Calculated properties

Calculations on MgLa3Ru (space group Pm-3m) with PBEsol+DMFT yield a largest long-lived d-shell local moment in the paramagnetic state of 0.062 μ_B, a largest instantaneous d-electron local moment of 1.451 μ_B and a mass enhancement m*/m of 1.011.
With PBEsol+DMFT, we obtain for VPtS2Se2 (space group Pm) a largest long-lived d-shell local moment in the paramagnetic state of 1.045 μ_B, a largest instantaneous d-electron local moment of 1.966 μ_B and a mass enhancement m*/m of 2.640.
With PBEsol+DMFT, we obtain for NiPt (space group Amm2) (+1% uniaxial strain along [001], other dimensions held) a largest long-lived d-shell local moment in the paramagnetic state of 0.464 μ_B, a largest instantaneous d-electron local moment of 1.067 μ_B and a mass enhancement m*/m of 1.816.
Calculations on TiMnPd6 (space group P4/mmm) with PBEsol+DMFT yield a largest long-lived d-shell local moment in the paramagnetic state of 4.144 μ_B and a largest instantaneous d-electron local moment of 4.218 μ_B.
With PBEsol+DMFT, we obtain for MnCu4S5 (space group I-4) (+2% biaxial strain in the (001) plane, other dimensions held) a largest long-lived d-shell local moment in the paramagnetic state of 1.626 μ_B, a largest instantaneous d-electron local moment of 2.510 μ_B and a mass enhancement m*/m of 2.961.
Calculations on HfZrMoTiO8 (space group P222) with PBEsol+DMFT yield a largest long-lived d-shell local moment in the paramagnetic state of 1.778 μ_B and a largest instantaneous d-electron local moment of 2.135 μ_B.
Calculations on HfTi2Cr2N5 (space group R3m) (R3m order with 10% unlike pairs) with PBEsol+DMFT (remark: not the ground state) yield a largest long-lived d-shell local moment in the paramagnetic state of 2.744 μ_B and a largest instantaneous d-electron local moment of 2.999 μ_B.
Calculations on HfCr2C2 (space group R-3m) (on the lattice of HfW2C2) with PBEsol+DMFT yield a largest long-lived d-shell local moment in the paramagnetic state of 1.341 μ_B, a largest instantaneous d-electron local moment of 2.368 μ_B and a mass enhancement m*/m of 2.692.
With PBEsol+DMFT, we obtain for CdPd5Zn2 (space group I4/mmm) a largest long-lived d-shell local moment in the paramagnetic state of 0.025 μ_B, a largest instantaneous d-electron local moment of 0.545 μ_B and a mass enhancement m*/m of 1.006.
Calculations on CuPtOCl2 (space group C2/c) (on the lattice of PdPtOCl2) with PBEsol+DMFT yield a largest long-lived d-shell local moment in the paramagnetic state of 0.003 μ_B, a largest instantaneous d-electron local moment of 0.160 μ_B and a mass enhancement m*/m of 1.000.
Calculations on MnCoPtAu6 (space group Cm) with PBEsol+DMFT yield a largest long-lived d-shell local moment in the paramagnetic state of 4.033 μ_B and a largest instantaneous d-electron local moment of 4.114 μ_B.
With PBEsol+DMFT, we obtain for ZrTiCrC (space group P-6m2) a largest long-lived d-shell local moment in the paramagnetic state of 0.504 μ_B, a largest instantaneous d-electron local moment of 2.007 μ_B and a mass enhancement m*/m of 1.302.
Calculations on TaCo3 (space group I4/mmm) with PBEsol+DMFT yield a largest long-lived d-shell local moment in the paramagnetic state of 0.433 μ_B, a largest instantaneous d-electron local moment of 1.485 μ_B and a mass enhancement m*/m of 1.634.
Calculations on CoCuP (space group F-43m) with PBEsol+DMFT yield a largest long-lived d-shell local moment in the paramagnetic state of 0.264 μ_B, a largest instantaneous d-electron local moment of 1.417 μ_B and a mass enhancement m*/m of 1.381.
Calculations on PtCo5 (space group P-62m) with PBEsol+DMFT yield a largest long-lived d-shell local moment in the paramagnetic state of 0.847 μ_B, a largest instantaneous d-electron local moment of 1.651 μ_B and a mass enhancement m*/m of 2.180.
Calculations on LaY2Co2B2O3 (space group I4/mmm) (-0.5% biaxial strain in the (001) plane) with PBEsol+DMFT yield a largest long-lived d-shell local moment in the paramagnetic state of 0.067 μ_B, a largest instantaneous d-electron local moment of 1.343 μ_B and a mass enhancement m*/m of 1.098.